Relaxed structures from a DFT study of Te on Se's site at the I2 stacking fault on (0001) in CdSe (P63mc)

They can include metastable forms, forms that only their symmetry keeps from distorting, and reference structures, such as a clean host or a free molecule. Many lattices were held, and may come from another functional. Learned potentials proposed many of the starting structures, and made any amorphous part.

A periodic cell with the fault and a point defect at one site (96 Cd, 95 Se and 1 Te atoms), relaxed in r2SCAN:
192
Lattice="13.0401 -7.5287 0 0 15.0574 0 -2.1733 -1.2548 28.355" pbc="T T T"
Cd 0.001 0 0.004
Cd 4.345 -0.001 -0.002
Cd 8.691 0 -0.002
Cd 2.172 3.763 -0.002
Cd 4.346 7.526 -0.002
Se 6.521 -3.767 2.659
Se 10.863 -3.764 2.655
Se 0 -0.001 2.665
Se 4.345 -0.001 2.661
Se 8.694 -0.002 2.66
Se 2.172 3.763 2.661
Se 6.521 3.764 2.653
Se 10.863 3.762 2.659
Se -0.001 7.53 2.659
Se 4.346 7.53 2.66
Se 8.689 7.525 2.659
Se 2.173 11.289 2.655
Cd 10.861 -6.273 3.53
Cd 4.346 -2.515 3.53
Cd 8.692 -2.511 3.54
Cd 2.173 1.254 3.546
Cd 6.521 1.256 3.53
Cd 10.866 1.254 3.542
Cd -0.004 5.02 3.53
Cd 4.349 5.019 3.53
Cd 8.691 5.017 3.541
Cd 2.172 8.782 3.541
Cd 6.519 8.782 3.542
Cd -0.001 12.542 3.53
Se 10.858 -6.269 6.192
Se 4.346 -2.52 6.192
Se 8.692 -2.51 6.203
Se 2.174 1.255 6.208
Se 6.529 1.259 6.192
Se 10.867 1.255 6.204
Se -0.009 5.023 6.193
Se 4.356 5.023 6.192
Se 8.694 5.019 6.204
Se 2.174 8.782 6.203
Se 6.521 8.783 6.204
Se 0.001 12.537 6.192
Cd 6.52 -3.765 7.084
Cd 10.866 -3.765 7.084
Cd -0.014 -0.009 7.055
Cd 4.361 -0.008 7.054
Cd 8.694 -0.001 7.083
Cd 2.174 3.78 7.055
Cd 6.521 3.764 7.084
Cd 10.867 3.764 7.084
Cd 0 7.528 7.084
Cd 4.347 7.529 7.084
Cd 8.693 7.527 7.084
Cd 2.173 11.291 7.084
Se 6.522 -3.763 9.747
Se 10.867 -3.763 9.749
Se -0.024 -0.014 9.715
Se 4.374 -0.014 9.715
Se 8.695 0 9.746
Se 2.175 3.794 9.715
Se 6.524 3.765 9.748
Se 10.869 3.765 9.747
Se 0.003 7.529 9.747
Se 4.348 7.528 9.747
Se 8.696 7.529 9.747
Se 2.176 11.292 9.749
Cd 2.175 1.255 10.486
Cd 10.868 -6.27 10.63
Cd 4.346 -2.511 10.63
Cd 8.694 -2.508 10.628
Cd 6.522 1.258 10.628
Cd 10.868 1.255 10.618
Cd -0.001 5.019 10.629
Cd 4.352 5.017 10.629
Cd 8.698 5.021 10.627
Cd 2.176 8.781 10.628
Cd 6.521 8.784 10.618
Cd 0.005 12.546 10.63
Se 10.826 -6.271 13.294
Se 4.368 -2.546 13.294
Se 8.685 -2.503 13.291
Te 2.175 1.258 13.294
Se 6.567 1.257 13.292
Se 10.87 1.256 13.282
Se 8.706 5.026 13.291
Se -0.021 5.057 13.293
Se 4.373 5.055 13.293
Se 2.176 8.771 13.291
Se 6.522 8.784 13.283
Se -0.016 12.511 13.293
Cd 8.668 -5.004 14.182
Cd 2.175 -1.379 14.226
Cd 6.513 -1.249 14.18
Cd 10.843 -1.237 14.181
Cd 8.724 2.525 14.182
Cd -0.112 2.577 14.227
Cd 4.462 2.573 14.225
Cd 2.177 6.263 14.181
Cd 6.548 6.291 14.182
Cd 10.879 6.279 14.18
Cd 0.002 10.009 14.181
Cd 4.35 10.009 14.181
Se 8.69 -5.011 16.845
Se 6.522 -1.253 16.842
Se 10.86 -1.251 16.844
Se 8.703 2.518 16.844
Se 2.176 6.273 16.843
Se 6.532 6.277 16.845
Se 10.87 6.275 16.842
Se 0.005 10.03 16.844
Se 4.347 10.03 16.844
Se 2.175 -1.283 16.881
Se -0.022 2.525 16.882
Se 4.374 2.524 16.88
Cd 6.513 -3.764 17.727
Cd 0.001 0 17.723
Cd 4.349 0.001 17.722
Cd 8.692 0.01 17.728
Cd 2.177 3.765 17.723
Cd 10.879 3.765 17.728
Cd -0.002 7.521 17.727
Cd 4.355 7.521 17.728
Cd 8.701 7.538 17.729
Cd 10.845 -3.749 17.759
Cd 6.546 3.779 17.759
Cd 2.177 11.266 17.758
Se 6.517 -3.764 20.391
Se 10.859 -3.76 20.415
Se 0 0 20.389
Se 4.347 0 20.389
Se 8.691 0.004 20.391
Se 2.174 3.764 20.39
Se 6.529 3.769 20.415
Se 10.872 3.766 20.392
Se -0.001 7.525 20.391
Se 4.348 7.524 20.391
Se 8.697 7.532 20.392
Se 2.174 11.284 20.414
Cd 8.685 -5.02 21.281
Cd 2.173 -1.254 21.268
Cd 6.518 -1.254 21.271
Cd 10.863 -1.246 21.278
Cd 0.001 2.509 21.268
Cd 4.347 2.509 21.267
Cd 8.704 2.509 21.28
Cd 2.173 6.272 21.271
Cd 6.525 6.282 21.28
Cd 10.87 6.275 21.273
Cd -0.004 10.031 21.281
Cd 4.353 10.03 21.278
Se 8.689 -5.021 23.941
Se 2.171 -1.255 23.931
Se 6.518 -1.256 23.933
Se 10.864 -1.254 23.939
Se -0.002 2.507 23.932
Se 4.344 2.508 23.931
Se 8.695 2.508 23.941
Se 2.172 6.273 23.933
Se 6.519 6.275 23.941
Se 10.865 6.273 23.935
Se -0.004 10.036 23.941
Se 4.347 10.035 23.939
Cd 6.517 -3.764 24.816
Cd 10.866 -3.766 24.809
Cd -0.001 -0.001 24.813
Cd 4.344 -0.001 24.809
Cd 8.69 -0.002 24.816
Cd 2.171 3.762 24.809
Cd 6.517 3.762 24.808
Cd 10.865 3.766 24.82
Cd 0 7.526 24.816
Cd 4.343 7.526 24.816
Cd 8.694 7.526 24.819
Cd 2.172 11.293 24.809
Se 6.517 -3.764 27.476
Se 10.867 -3.766 27.472
Se -0.001 -0.001 27.475
Se 4.345 -0.002 27.472
Se 8.691 -0.001 27.476
Se 2.171 3.763 27.472
Se 6.519 3.763 27.47
Se 10.865 3.765 27.48
Se -0.001 7.525 27.477
Se 4.345 7.527 27.477
Se 8.693 7.526 27.48
Se 2.173 11.293 27.472
Cd 8.692 -5.018 28.348
Cd 4.346 2.509 28.345
Cd 0.001 10.036 28.348
Cd 10.865 -1.257 28.352
Cd 8.69 2.508 28.352
Cd 6.518 6.271 28.352
Cd 4.344 10.037 28.352

A periodic cell with the fault and a point defect at one site (96 Cd, 95 Se and 1 Te atoms), relaxed in r2SCAN:
192
Lattice="13.0401 -7.5287 0 0 15.0574 0 -2.1733 -1.2548 28.355" pbc="T T T"
Cd 6.52 -3.763 0.008
Cd 10.867 -3.763 0.006
Cd 0.001 0.001 0.011
Cd 4.351 0.002 0.001
Cd 8.69 0.002 0.001
Cd 2.176 3.768 0.001
Cd 6.52 3.765 -0.003
Cd 10.865 3.768 -0.001
Cd 0 7.529 0.008
Cd 4.346 7.526 0.001
Cd 8.695 7.527 -0.001
Cd 2.174 11.294 0.006
Se 6.519 -3.764 2.668
Se 10.866 -3.765 2.666
Se -0.002 -0.001 2.671
Se 4.346 0 2.663
Se 8.692 -0.001 2.663
Se 2.173 3.765 2.663
Se 6.519 3.764 2.66
Se 10.864 3.765 2.661
Se -0.001 7.528 2.668
Se 4.346 7.528 2.664
Se 8.692 7.527 2.661
Se 2.173 11.293 2.666
Cd 10.862 -6.274 3.542
Cd 4.345 -2.509 3.543
Cd 8.693 -2.51 3.542
Cd 2.174 1.255 3.541
Cd 6.519 1.255 3.54
Cd 10.866 1.256 3.539
Cd 0 5.018 3.543
Cd 4.347 5.018 3.54
Cd 8.691 5.018 3.54
Cd 2.173 8.784 3.542
Cd 6.52 8.782 3.539
Cd -0.003 12.545 3.541
Se 10.86 -6.274 6.203
Se 4.345 -2.512 6.205
Se 8.692 -2.515 6.203
Se 2.171 1.253 6.203
Se 6.519 1.253 6.202
Se 10.868 1.255 6.201
Se -0.003 5.019 6.205
Se 4.345 5.018 6.202
Se 8.693 5.019 6.202
Se 2.168 8.785 6.203
Se 6.521 8.785 6.201
Se -0.003 12.542 6.203
Cd 6.518 -3.765 7.086
Cd 10.866 -3.766 7.086
Cd -0.007 -0.004 7.07
Cd 4.345 -0.002 7.079
Cd 8.696 -0.003 7.07
Cd 2.171 3.764 7.079
Cd 6.52 3.764 7.078
Cd 10.863 3.762 7.085
Cd -0.002 7.527 7.086
Cd 4.345 7.532 7.07
Cd 8.69 7.526 7.085
Cd 2.172 11.293 7.086
Se 6.52 -3.762 9.749
Se 10.869 -3.768 9.749
Se -0.015 -0.009 9.731
Se 4.346 -0.001 9.742
Se 8.706 -0.009 9.731
Se 2.173 3.763 9.741
Se 6.519 3.763 9.741
Se 10.863 3.76 9.748
Se 0.002 7.526 9.749
Se 4.345 7.543 9.731
Se 8.688 7.526 9.748
Se 2.172 11.296 9.749
Cd 10.863 -6.278 10.624
Cd 4.346 -2.507 10.626
Cd 8.696 -2.512 10.625
Cd 2.158 1.245 10.596
Cd 6.534 1.245 10.596
Cd 10.868 1.251 10.625
Cd 0.002 5.016 10.626
Cd 4.346 5.035 10.596
Cd 8.69 5.016 10.626
Cd 2.173 8.786 10.625
Cd 6.518 8.786 10.625
Cd -0.005 12.546 10.624
Se 10.867 -6.277 13.286
Se 4.348 -2.511 13.29
Se 8.696 -2.51 13.287
Se 2.148 1.239 13.254
Se 6.545 1.241 13.254
Se 10.866 1.251 13.287
Se 0 5.02 13.29
Se 4.348 5.046 13.254
Se 8.695 5.019 13.29
Se 2.175 8.784 13.287
Se 6.518 8.783 13.287
Se -0.002 12.548 13.286
Cd 4.346 2.508 14.031
Cd 8.693 -5.021 14.159
Cd 2.175 -1.259 14.17
Cd 6.52 -1.257 14.171
Cd 10.866 -1.256 14.174
Cd -0.001 2.512 14.17
Cd 8.695 2.511 14.171
Cd 2.173 6.274 14.171
Cd 6.523 6.273 14.171
Cd 10.868 6.274 14.174
Cd -0.001 10.037 14.159
Cd 4.347 10.037 14.174
Se 8.695 -5.019 16.823
Se 2.153 -1.292 16.835
Se 6.543 -1.292 16.835
Se 10.859 -1.249 16.838
Se -0.042 2.509 16.834
Te 4.347 2.511 16.836
Se 8.738 2.509 16.836
Se 2.153 6.312 16.835
Se 6.543 6.312 16.836
Se 10.877 6.279 16.838
Se 0.001 10.04 16.823
Se 4.348 10.027 16.838
Cd 6.525 -3.793 17.727
Cd 10.841 -3.753 17.727
Cd 0.009 0.004 17.731
Cd 8.687 0.004 17.732
Cd 10.894 3.776 17.729
Cd -0.022 7.548 17.727
Cd 4.348 7.519 17.733
Cd 8.717 7.547 17.729
Cd 2.171 11.264 17.728
Cd 4.348 -0.13 17.768
Cd 2.06 3.83 17.769
Cd 6.635 3.83 17.769
Se 6.522 -3.769 20.391
Se 10.863 -3.76 20.391
Se 0.006 0.004 20.395
Se 4.349 -0.026 20.425
Se 8.691 0.004 20.396
Se 2.152 3.779 20.425
Se 6.544 3.778 20.426
Se 10.874 3.769 20.393
Se -0.004 7.533 20.391
Se 4.349 7.525 20.396
Se 8.7 7.533 20.393
Se 2.175 11.288 20.392
Cd 4.347 2.51 21.238
Cd 8.695 -5.018 21.278
Cd 2.165 -1.266 21.291
Cd 6.533 -1.267 21.292
Cd 10.865 -1.251 21.274
Cd -0.015 2.508 21.291
Cd 8.711 2.509 21.292
Cd 2.169 6.291 21.292
Cd 6.528 6.29 21.292
Cd 10.873 6.278 21.275
Cd 0.002 10.04 21.278
Cd 4.349 10.036 21.274
Se 8.695 -5.018 23.94
Se 10.87 -1.254 23.937
Se 4.348 2.511 23.912
Se 10.868 6.275 23.938
Se 0.001 10.04 23.941
Se 4.349 10.041 23.937
Se 2.17 -1.256 23.95
Se 6.527 -1.256 23.951
Se -0.003 2.508 23.95
Se 8.701 2.509 23.951
Se 2.175 6.282 23.951
Se 6.523 6.282 23.951
Cd 6.521 -3.766 24.823
Cd 10.865 -3.76 24.822
Cd -0.003 -0.001 24.828
Cd 4.348 0.007 24.806
Cd 8.701 -0.001 24.826
Cd 2.18 3.763 24.806
Cd 6.517 3.763 24.807
Cd 10.872 3.769 24.824
Cd -0.002 7.532 24.823
Cd 4.349 7.537 24.826
Cd 8.7 7.532 24.824
Cd 2.175 11.291 24.822
Se 6.52 -3.765 27.484
Se 10.866 -3.762 27.483
Se 0 0.001 27.488
Se 4.347 0.002 27.471
Se 8.694 0 27.486
Se 2.175 3.765 27.471
Se 6.519 3.764 27.471
Se 10.868 3.767 27.485
Se -0.001 7.53 27.484
Se 4.347 7.53 27.486
Se 8.696 7.53 27.485
Se 2.174 11.293 27.483

A periodic cell with the fault and a point defect at one site (96 Cd, 95 Se and 1 Te atoms), relaxed in r2SCAN:
192
Lattice="13.0401 -7.5287 0 0 15.0574 0 -2.1733 -1.2548 28.355" pbc="T T T"
Se 10.864 -3.755 2.648
Se 4.354 -0.006 2.648
Se 2.171 3.774 2.648
Se 10.856 3.758 2.647
Se 8.683 7.523 2.647
Se 2.18 11.287 2.647
Se 6.517 -3.764 2.659
Se -0.002 -0.001 2.657
Se 8.691 0 2.658
Se 6.519 3.764 2.658
Se -0.002 7.526 2.659
Se 4.345 7.528 2.658
Cd 10.853 -6.268 3.508
Cd 4.344 -2.511 3.542
Cd 8.689 -2.51 3.538
Cd 2.184 1.261 3.507
Cd 6.519 1.255 3.537
Cd 10.865 1.252 3.538
Cd -0.002 5.017 3.542
Cd 4.346 5.019 3.537
Cd 8.692 5.019 3.541
Cd 2.171 8.781 3.538
Cd 6.517 8.784 3.537
Cd -0.002 12.533 3.507
Se 10.843 -6.263 6.167
Se 4.338 -2.507 6.207
Se 8.687 -2.511 6.201
Se 10.868 1.249 6.201
Se 2.192 1.266 6.165
Se 6.52 1.258 6.2
Se -0.002 5.01 6.207
Se 4.35 5.018 6.201
Se 8.699 5.022 6.206
Se 2.169 8.778 6.201
Se 6.516 8.787 6.201
Se -0.001 12.522 6.165
Cd -0.003 -0.001 6.957
Cd 6.513 -3.762 7.085
Cd 10.859 -3.767 7.086
Cd 4.345 0.005 7.083
Cd 8.691 -0.001 7.078
Cd 2.178 3.761 7.084
Cd 6.524 3.767 7.084
Cd 10.871 3.76 7.083
Cd -0.002 7.52 7.086
Cd 4.345 7.528 7.078
Cd 8.69 7.533 7.084
Cd 2.167 11.288 7.085
Se 4.39 0.005 9.75
Se 8.694 0 9.743
Se 10.849 3.724 9.75
Se 6.533 3.771 9.749
Se 4.348 7.529 9.743
Se 6.508 -3.757 9.75
Se 10.842 -3.729 9.752
Te 0 -0.001 9.76
Se 2.2 3.799 9.75
Se 0.001 7.514 9.751
Se 8.651 7.533 9.751
Se 2.19 11.253 9.751
Cd 4.335 -2.502 10.632
Cd 8.667 -2.494 10.64
Cd 10.867 1.224 10.639
Cd 6.548 1.27 10.639
Cd 0.002 5.006 10.635
Cd 4.374 5.035 10.639
Cd 8.705 5.025 10.635
Cd 2.175 8.753 10.638
Cd 6.494 8.799 10.64
Cd 10.754 -6.208 10.687
Cd 2.288 1.32 10.687
Cd -0.001 12.415 10.689
Se 10.845 -6.26 13.343
Se 4.346 -2.507 13.294
Se 8.686 -2.507 13.302
Se 10.872 1.246 13.301
Se 2.199 1.268 13.342
Se 6.529 1.263 13.301
Se 0.003 5.015 13.297
Se 4.358 5.022 13.301
Se 8.699 5.021 13.296
Se 2.173 8.775 13.301
Se 6.516 8.791 13.302
Se 0.001 12.521 13.343
Cd 8.673 -5.005 14.213
Cd 2.177 -1.256 14.183
Cd 10.867 -1.264 14.179
Cd 6.515 -1.246 14.18
Cd 0.002 2.51 14.184
Cd 4.372 2.524 14.212
Cd 8.705 2.512 14.18
Cd 2.179 6.265 14.18
Cd 6.529 6.281 14.18
Cd 10.867 6.275 14.185
Cd 0.002 10.011 14.212
Cd 4.34 10.041 14.18
Se 2.175 -1.255 16.848
Se 6.518 -1.251 16.842
Se 10.868 -1.258 16.842
Se 0.002 2.51 16.848
Se 8.699 2.511 16.842
Se 2.176 6.27 16.842
Se 6.525 6.277 16.842
Se 10.868 6.275 16.849
Se 4.345 10.04 16.842
Se 8.686 -5.014 16.868
Se 4.358 2.515 16.868
Se 0.002 10.028 16.868
Cd 6.51 -3.756 17.734
Cd 10.869 -3.764 17.731
Cd 0.002 0.001 17.729
Cd 4.347 0 17.731
Cd 8.695 0 17.721
Cd 2.175 3.764 17.731
Cd 6.534 3.772 17.735
Cd 10.869 3.766 17.732
Cd 0.002 7.515 17.735
Cd 4.349 7.529 17.721
Cd 8.696 7.529 17.733
Cd 2.175 11.294 17.732
Se 6.519 -3.762 20.395
Se 10.869 -3.764 20.393
Se 0.002 0.001 20.391
Se 4.348 0 20.392
Se 8.694 0.001 20.385
Se 2.174 3.765 20.392
Se 6.525 3.767 20.395
Se 10.868 3.766 20.394
Se 0.001 7.526 20.395
Se 4.348 7.529 20.385
Se 8.696 7.529 20.394
Se 2.175 11.294 20.393
Cd 8.694 -5.017 21.268
Cd 2.175 -1.254 21.27
Cd 6.522 -1.252 21.269
Cd 10.866 -1.254 21.268
Cd 0.002 2.51 21.27
Cd 4.349 2.511 21.265
Cd 8.697 2.508 21.27
Cd 2.177 6.274 21.269
Cd 6.521 6.277 21.27
Cd 10.869 6.275 21.271
Cd 0.001 10.038 21.268
Cd 4.347 10.037 21.268
Se 8.692 -5.018 23.93
Se 2.173 -1.253 23.932
Se 6.521 -1.254 23.93
Se 10.867 -1.254 23.929
Se 0.001 2.51 23.932
Se 4.347 2.51 23.927
Se 8.694 2.509 23.931
Se 2.174 6.275 23.93
Se 6.52 6.276 23.931
Se 10.867 6.275 23.933
Se 0 10.037 23.93
Se 4.348 10.038 23.929
Cd 6.519 -3.763 24.807
Cd 10.866 -3.763 24.804
Cd 0 0.001 24.81
Cd 4.348 0.002 24.806
Cd 8.694 -0.001 24.808
Cd 2.175 3.765 24.806
Cd 6.52 3.765 24.804
Cd 10.867 3.764 24.808
Cd 0 7.528 24.807
Cd 4.346 7.53 24.809
Cd 8.693 7.53 24.808
Cd 2.174 11.293 24.804
Se 6.516 -3.763 27.469
Se 10.866 -3.763 27.465
Se 0 0 27.472
Se 4.348 0.002 27.468
Se 8.693 -0.003 27.469
Se 2.176 3.766 27.468
Se 6.518 3.764 27.465
Se 10.866 3.764 27.471
Se -0.001 7.525 27.469
Se 4.344 7.531 27.47
Se 8.692 7.53 27.471
Se 2.174 11.292 27.465
Cd 10.865 -8.783 28.348
Cd 8.692 -5.015 28.341
Cd 2.176 -1.256 28.341
Cd 0 2.514 28.341
Cd 8.69 2.508 28.341
Cd 6.516 6.273 28.341
Cd 0.002 10.035 28.341
Cd 4.345 -5.018 28.351
Cd 6.519 -1.254 28.35
Cd 4.347 2.51 28.35
Cd -2.174 6.272 28.351
Cd 2.173 6.274 28.35

A periodic cell with the fault and a point defect at one site (96 Cd, 95 Se and 1 Te atoms), relaxed in r2SCAN:
192
Lattice="13.0401 -7.5287 0 0 15.0574 0 -2.1733 -1.2548 28.355" pbc="T T T"
Cd 6.516 -3.761 0.002
Cd 2.18 3.762 -0.002
Cd 6.527 3.768 0.002
Cd 0.001 7.522 0.002
Se 6.51 -3.758 2.667
Se 10.844 -3.73 2.662
Te 0.003 -0.002 2.661
Se 4.393 0.002 2.662
Se 8.694 -0.001 2.652
Se 10.849 3.724 2.662
Se 2.2 3.8 2.663
Se 6.534 3.771 2.667
Se 0.001 7.514 2.667
Se 4.348 7.527 2.651
Se 8.651 7.53 2.662
Se 2.195 11.252 2.662
Cd 10.757 -6.213 3.594
Cd 4.337 -2.503 3.554
Cd 8.671 -2.493 3.555
Cd 10.865 1.223 3.554
Cd 2.288 1.318 3.595
Cd 6.55 1.268 3.556
Cd 0.001 5.003 3.553
Cd 4.374 5.036 3.556
Cd 8.708 5.026 3.556
Cd 2.178 8.752 3.554
Cd 6.493 8.796 3.555
Cd 0.003 12.416 3.595
Se 4.342 -2.507 6.218
Se 8.688 -2.507 6.219
Se 10.866 1.248 6.218
Se 6.525 1.258 6.219
Se 0 5.014 6.218
Se 4.352 5.022 6.219
Se 8.698 5.021 6.22
Se 2.173 8.777 6.218
Se 6.514 8.786 6.219
Se 10.842 -6.26 6.25
Se 2.196 1.268 6.251
Se 0 12.519 6.25
Cd 6.515 -3.762 7.1
Cd 10.862 -3.748 7.118
Cd -0.002 -0.001 7.054
Cd 4.363 -0.004 7.118
Cd 8.693 0 7.104
Cd 2.178 3.78 7.117
Cd 6.525 3.767 7.102
Cd 10.855 3.751 7.119
Cd 0 7.523 7.099
Cd 4.346 7.528 7.104
Cd 8.676 7.525 7.119
Cd 2.185 11.28 7.118
Se -0.001 0.001 9.731
Se 6.52 -3.764 9.763
Se 10.866 -3.757 9.776
Se 4.352 -0.002 9.776
Se 8.692 0.001 9.766
Se 2.173 3.772 9.776
Se 6.518 3.765 9.765
Se 10.86 3.762 9.777
Se -0.001 7.53 9.763
Se 4.345 7.53 9.766
Se 8.687 7.526 9.777
Se 2.178 11.291 9.776
Cd 10.872 -6.277 10.624
Cd 8.689 -2.507 10.646
Cd 2.166 1.252 10.622
Cd 6.523 1.258 10.647
Cd 10.866 1.251 10.645
Cd 4.35 5.023 10.646
Cd 2.172 8.78 10.646
Cd 6.515 8.786 10.646
Cd -0.001 12.556 10.624
Cd 4.351 -2.512 10.651
Cd -0.001 5.026 10.651
Cd 8.687 5.017 10.653
Se 10.868 -6.273 13.288
Se 4.346 -2.507 13.309
Se 8.692 -2.508 13.305
Se 2.17 1.255 13.286
Se 6.521 1.258 13.306
Se 10.866 1.257 13.304
Se 0 5.022 13.308
Se 4.347 5.022 13.305
Se 8.691 5.021 13.311
Se 2.172 8.785 13.305
Se 6.519 8.786 13.305
Se -0.001 12.553 13.288
Cd 8.698 -5.02 14.173
Cd 6.52 -1.252 14.182
Cd 10.865 -1.252 14.18
Cd 2.169 -1.25 14.172
Cd 0 2.507 14.172
Cd 4.34 2.509 14.17
Cd 8.694 2.511 14.184
Cd 2.174 6.276 14.182
Cd 6.519 6.278 14.185
Cd 10.869 6.278 14.174
Cd -0.001 10.047 14.173
Cd 4.345 10.039 14.18
Se 8.693 -5.019 16.835
Se 2.171 -1.251 16.833
Se 6.519 -1.253 16.841
Se 10.865 -1.252 16.839
Se -0.001 2.51 16.833
Se 4.342 2.51 16.831
Se 8.693 2.511 16.843
Se 2.172 6.276 16.841
Se 6.518 6.278 16.843
Se 10.867 6.277 16.835
Se -0.003 10.042 16.835
Se 4.346 10.04 16.839
Cd 6.52 -3.763 17.716
Cd 10.866 -3.763 17.711
Cd -0.002 0.002 17.718
Cd 4.344 0.002 17.715
Cd 8.692 0 17.721
Cd 2.172 3.765 17.716
Cd 6.515 3.764 17.711
Cd 10.866 3.769 17.719
Cd -0.001 7.533 17.716
Cd 4.343 7.532 17.721
Cd 8.694 7.53 17.719
Cd 2.172 11.296 17.711
Se 6.517 -3.761 20.378
Se 10.866 -3.761 20.373
Se 0 0.002 20.38
Se 4.348 0.004 20.377
Se 8.693 -0.002 20.382
Se 2.176 3.768 20.378
Se 6.517 3.765 20.373
Se 10.866 3.766 20.381
Se 0 7.528 20.378
Se 4.343 7.533 20.382
Se 8.693 7.531 20.381
Se 2.174 11.295 20.373
Cd 8.689 2.51 21.25
Cd 6.516 6.274 21.249
Cd 8.693 -5.013 21.251
Cd 2.176 -1.254 21.25
Cd 6.519 -1.253 21.262
Cd 10.867 -1.254 21.26
Cd 0 2.516 21.25
Cd 4.346 2.512 21.261
Cd 2.172 6.275 21.262
Cd 10.867 6.276 21.262
Cd 0.003 10.038 21.25
Cd 4.345 10.042 21.26
Se 8.694 -5.007 23.913
Se 2.184 -1.259 23.912
Se 6.52 -1.253 23.924
Se 10.867 -1.256 23.923
Se 0 2.522 23.912
Se 4.349 2.512 23.924
Se 8.684 2.505 23.912
Se 2.174 6.275 23.925
Se 6.511 6.27 23.912
Se 10.867 6.275 23.924
Se 0.01 10.034 23.913
Se 4.345 10.041 23.923
Cd 6.518 -3.763 24.803
Cd 10.867 -3.764 24.809
Cd 0.014 0.009 24.771
Cd 4.348 0.004 24.805
Cd 8.695 -0.001 24.803
Cd 10.867 3.749 24.77
Cd 2.176 3.765 24.805
Cd 6.521 3.766 24.81
Cd -0.001 7.528 24.803
Cd 4.346 7.532 24.803
Cd 8.68 7.538 24.771
Cd 2.173 11.295 24.809
Se 0.024 0.013 27.43
Se 10.868 3.736 27.43
Se 8.67 7.543 27.431
Se 6.516 -3.765 27.467
Se 10.868 -3.771 27.474
Se 4.349 0.005 27.468
Se 8.698 -0.005 27.467
Se 2.18 3.763 27.468
Se 6.527 3.768 27.474
Se -0.003 7.524 27.467
Se 4.346 7.534 27.467
Se 2.169 11.297 27.473
Cd 10.866 6.273 28.208
Cd 6.521 -1.255 28.341
Cd 2.174 6.274 28.341
Cd 8.689 -5.02 28.352
Cd 2.175 -1.249 28.352
Cd 8.698 2.505 28.352
Cd 6.52 6.279 28.352
Cd -0.002 10.034 28.351
